HSE06 predicts that a neutral V_Ca center (12-fold site) in RuLa2Ca2 (space group P4/mmm) (30-atom cell) has a density of states within about 0.4 eV of the Fermi level of 0.770 states/eV per atom.
r2SCAN gives RhNiZn2 (space group Fm-3m) a density of states within about 0.4 eV of the Fermi level of 0.365 states/eV per atom.